First-principles data

Calculations on a free-standing 2D crystal of WSSe with revPBE yield a lowest zone-center optical phonon frequency (negative if imaginary) of 195.2 cm^-1. With DFT (PBEsol), we obtain for AgLiCl2 (R-3m) a lowest zone-center optical phonon frequency (negative if imaginary) of 82.08 cm^-1. Calculations on a free-standing 2D crystal of CoCl2 (+2.4% biaxial strain in its plane) with MACE-MPA-0 (machine-learned potential) yield a lowest zone-center optical phonon frequency (negative if imaginary) of 134.9 cm^-1. Calculations on ZrO2 (P42/nmc) (+1% biaxial strain in the (001) plane) with DFT (PBE) yield a lowest zone-center optical phonon frequency (negative if imaginary) of 40.81 cm^-1, an average high-frequency dielectric constant of 5.507, a n∞ (orientational average) of 2.347 and a refractive index difference ne − no of -0.184. When ZrO2 (tetragonal, P42/nmc) is measured, the refractive index is 2.05 (film, visible region, approximate). When unstrained ZrO2 (baddeleyite, P21/c) is measured, the size of the birefringence is 0.07 (greatest minus least index). When unstrained ZrO2 (tetragonal, P42/nmc) is measured, the electronic permittivity is 4.9 (orientation average). With SevenNet-l3i5+D3(BJ) (machine-learned potential), we obtain for Sc2GaAlO6 (Cm, monoclinic) a lowest zone-center optical phonon frequency (negative if imaginary) of 67.72 cm^-1. Calculations on TaHfN (P31m) with PET-OMAD-S (machine-learned potential) yield a lowest zone-center optical phonon frequency (negative if imaginary) of 93.15 cm^-1. With PBE+D3(BJ), we obtain for Sc2Se2Te (R3m, rhombohedral) (-0.5% biaxial strain in the (0001) plane) a lowest zone-center optical phonon frequency (negative if imaginary) of 63.25 cm^-1. Calculations on Cs4SnPI3 (P-6m2, hexagonal) with SevenNet-l3i5+D3(BJ) (machine-learned potential) yield a lowest zone-center optical phonon frequency (negative if imaginary) of -38.71 cm^-1.